First-principles data

According to DFT-r2SCAN, Co1 Ti2 (No. 63) has a nearest neighbours (Ti–Co) of 2.58 Å.
At the DFT-r2SCAN level, Cs1 K2 O4 Rh1 (No. 121) shows a nearest neighbours (Rh–O) of 1.84 Å, a nearest neighbours (K–O) of 2.62 Å and a nearest neighbours (Cs–O) of 3.23 Å.
According to r²SCAN+rVV10, Li1 Pa3 Se8 Tl4 (No. 166) has a nearest neighbours (Pa–Se) of 2.86 Å, a nearest neighbours (Li–Se) of 2.89 Å and a nearest neighbours (Tl–Se) of 3.27 Å.
At the DFT-r2SCAN level, Ba1 Nb1 O6 Te1 (No. 163) shows a nearest neighbours (Nb–O) of 2.01 Å, a nearest neighbours (Te–O) of 2.02 Å and a nearest neighbours (Ba–O) of 2.75 Å.
At the r²SCAN+U+rVV10 level, Cs1 I8 Mn2 Sr1 (No. 147) shows a nearest neighbours (Mn–I) of 2.66 Å, a nearest neighbours (Sr–I) of 3.24 Å and a nearest neighbours (Cs–I) of 4.27 Å.
At the DFT-r2SCAN level, As3 S1 Sn4 (No. 38) shows a nearest neighbours (Sn–S) of 2.67 Å and a nearest neighbours (Sn–As) of 2.71 Å.
According to DFT-r2SCAN, C3 Hf5 Sn2 (No. 166) has a nearest neighbours (Hf–C) of 2.24 Å and a nearest neighbours (Hf–Sn) of 3.06 Å.
At the DFT-r2SCAN level, Cu4 Eu1 Ga1 (No. 65) shows a nearest neighbours (Cu–Cu) of 2.52 Å, a nearest neighbours (Cu–Ga) of 2.53 Å and a nearest neighbours (Eu–Cu) of 2.95 Å.
At the DFT-r2SCAN level, Cl2 Nd2 O8 Ti3 (No. 60) shows a nearest neighbours (Ti–O) of 1.78 Å, a nearest neighbours (Nd–O) of 2.33 Å and a nearest neighbours (Nd–Cl) of 2.83 Å.
According to DFT-r2SCAN, Ca5Pd4Zn (P4/mmm) has a nearest neighbours (Ca–Pd) of 3.03 Å and a nearest neighbours (Ca–Zn) of 3.14 Å.
At the DFT-r2SCAN level, Ga1 Mn1 Zn2 (No. 139) shows a nearest neighbours (Mn–Ga) of 2.64 Å and a nearest neighbours (Zn–Zn) of 2.64 Å.
At the DFT-r2SCAN level, Ni2Ga2Sn (P-3m1) shows a nearest neighbours (Ni–Ga) of 2.37 Å and a nearest neighbours (Ni–Sn) of 2.55 Å.